Computed values

NiF4 [C2/m, #12] by r²SCAN+U+rVV10 -> m_e* at 14° from c 1.4 mₑ, b-axis electron effective mass 3.8 mₑ, effective electron mass at 14° to the a* axis 5.1 mₑ
HfMn4Al8 [I4/mmm, #139] by r2SCAN meta-GGA -> spectral width of the hyperbolic regime 0.00 eV, average interband ε₂ between 800 and 2500 nm 41
ZnNi2O4 [I4_1/amd, #141] by r²SCAN+U -> elastic stiffness constant C11 309 GPa, elastic stiffness constant C12 100 GPa, elastic stiffness constant C13 144 GPa, elastic stiffness constant C33 247 GPa, elastic stiffness constant C44 86.8 GPa, elastic stiffness constant C66 37.8 GPa
Ca6Cu3N5 [P4_2mc, #105] by r²SCAN shifted to the HSE06 gap -> computed offset of the absorption onset above the band gap 0.34 eV, optical absorption edge at 10 μm⁻¹ (direct transitions only) 2.52 eV, direct contribution to the absorption coefficient at 589 nm 0.29 per μm, theoretical maximum power conversion efficiency of a 0.5 μm thick solar cell from direct absorption 15.8 %